First-principles data

Crystal & Symmetry & Method & Result \\
\hline
BaPd2Sb2 & P4/nmm & r2SCAN & average Bader charge of Ba 1.30 e; average Bader charge of Pd -0.59 e; average Bader charge of Sb -0.06 e \\
C13H12N4O2S2 & P-1, No. 2 & r²SCAN+rVV10 & average Bader charge of C 0.30 e; average Bader charge of H 0.08 e; average Bader charge of O -0.97 e; average Bader charge of N -0.83 e; average Bader charge of S 0.25 e \\
YLa2Rb3Te6 & C2/m, No. 12 & r²SCAN+rVV10 & average Bader charge of Rb 0.78 e; average Bader charge of La 1.76 e; average Bader charge of Y 1.89 e; average Bader charge of Te -1.29 e \\
Rb2PtH6 & Fm-3m & r2SCAN & average Bader charge of Rb 0.84 e; average Bader charge of Pt 0.10 e; average Bader charge of H -0.30 e \\
Ag3LaF12 & R-3c, No. 167 & r2SCAN & average Bader charge of Ag 1.53 e; average Bader charge of La 2.44 e; average Bader charge of F -0.59 e \\
In5CoHf & P4/mmm, No. 123 & r2SCAN & average Bader charge of Hf 1.20 e; average Bader charge of Co -0.46 e; average Bader charge of In -0.15 e \\
K2MoO4 (potassium orthomolybdate) & C2/m, No. 12 & r2SCAN & average Bader charge of K 0.88 e; average Bader charge of Mo 2.66 e; average Bader charge of O -1.10 e \\
La4ON2 & R-3m & r²SCAN+rVV10 & average Bader charge of La 1.31 e; average Bader charge of O -1.47 e; average Bader charge of N -1.89 e \\
NpAgSr2O6 & C2/m, No. 12 & r2SCAN & average Bader charge of Ag 1.00 e; average Bader charge of Sr 1.64 e; average Bader charge of Np 2.73 e; average Bader charge of O -1.17 e \\
Pa2PN5 & C2/c, No. 15 & r2SCAN & average Bader charge of Pa 2.72 e; average Bader charge of P 3.57 e; average Bader charge of N -1.80 e \\
TcNiF6 & R-3, No. 148 & r²SCAN+U & average Bader charge of Ni 1.55 e; average Bader charge of Tc 2.46 e; average Bader charge of F -0.67 e \\
TaOBr2Cl & C2/m, No. 12 & r²SCAN+rVV10 & average Bader charge of Ta 2.66 e; average Bader charge of O -1.18 e; average Bader charge of Br -0.48 e; average Bader charge of Cl -0.51 e \\
Pt9Sc2Y & P4/mmm, No. 123 & r2SCAN & average Bader charge of Y 1.79 e; average Bader charge of Sc 1.72 e; average Bader charge of Pt -0.58 e \\
ScCo2NiB & P4/mmm & r2SCAN & average Bader charge of Sc 1.60 e; average Bader charge of Co -0.29 e; average Bader charge of Ni -0.43 e; average Bader charge of B -0.58 e \\
Ga4Ag2YCa & Amm2, No. 38 & r2SCAN & average Bader charge of Ca 1.37 e; average Bader charge of Y 1.65 e; average Bader charge of Ag -0.75 e; average Bader charge of Ga -0.38 e \\
AlCuLa & P-62m, No. 189 & r2SCAN & average Bader charge of La 1.26 e; average Bader charge of Cu -1.30 e; average Bader charge of Al 0.04 e \\
YMg3Zn & P21/m & r2SCAN & average Bader charge of Y 1.28 e; average Bader charge of Mg 0.68 e; average Bader charge of Zn -3.31 e \\
ordered K1.5Na0.5TlI3 & C2/m, No. 12 & r²SCAN+rVV10 & average Bader charge of K 0.82 e; average Bader charge of Na 0.88 e; average Bader charge of Tl 0.59 e; average Bader charge of I -0.75 e \\
Np2Na2RbO7 & P-1, No. 2 & r²SCAN+U & average Bader charge of Rb 0.85 e; average Bader charge of Na 0.88 e; average Bader charge of Np 2.76 e; average Bader charge of O -1.16 e \\
CoSnP2O8 & P21/m, No. 11 & r²SCAN+U & average Bader charge of Co 1.51 e; average Bader charge of Sn 2.69 e; average Bader charge of P 3.87 e; average Bader charge of O -1.49 e \\
LaCu2GaSi & I4mm & r2SCAN & average Bader charge of La 1.52 e; average Bader charge of Cu -0.35 e; average Bader charge of Ga -0.29 e; average Bader charge of Si -0.52 e \\
AmFr3Sb2O6 & P-3m1, No. 164 & r2SCAN & average Bader charge of Fr 0.83 e; average Bader charge of Am 2.15 e; average Bader charge of Sb 1.69 e; average Bader charge of O -1.34 e \\
C16H13BrO2 & P21, No. 4 & r²SCAN+rVV10 & average Bader charge of C 0.10 e; average Bader charge of H 0.07 e; average Bader charge of O -1.18 e; average Bader charge of Br -0.08 e \\
SrSeS2 & C2/c & r²SCAN+rVV10 & average Bader charge of Sr 1.55 e; average Bader charge of Se 0.13 e; average Bader charge of S -0.84 e \\
In9Ni4La11 & Cmmm, No. 65 & r2SCAN & average Bader charge of La 1.21 e; average Bader charge of Ni -1.11 e; average Bader charge of In -0.98 e \\
Ca6PtO8 & Fm-3m & r2SCAN & average Bader charge of Ca 1.55 e; average Bader charge of Pt 1.41 e; average Bader charge of O -1.34 e \\
AlAu2Mg & P4/mmm, No. 123 & r2SCAN & average Bader charge of Mg 1.64 e; average Bader charge of Au -1.65 e; average Bader charge of Al 1.65 e \\
MgCu6OF11 & P1, No. 1 & r²SCAN+U & average Bader charge of Cu 1.28 e; average Bader charge of Mg 1.79 e; average Bader charge of O -1.08 e; average Bader charge of F -0.77 e \\
PdMgSrBa & R3m, No. 160 & r²SCAN+rVV10 & average Bader charge of Ba 0.86 e; average Bader charge of Sr 0.81 e; average Bader charge of Mg 0.94 e; average Bader charge of Pd -2.61 e \\
AgMn2Zr3 & P4/mmm, No. 123 & r2SCAN & average Bader charge of Zr 0.90 e; average Bader charge of Mn -0.81 e; average Bader charge of Ag -1.08 e \\
PtFeTi2 & P4/mmm, No. 123 & r2SCAN & average Bader charge of Ti 1.35 e; average Bader charge of Fe -1.13 e; average Bader charge of Pt -1.57 e \\
AuLaSi3 & I4mm, No. 107 & r2SCAN & average Bader charge of La 1.59 e; average Bader charge of Au -1.34 e; average Bader charge of Si -0.08 e \\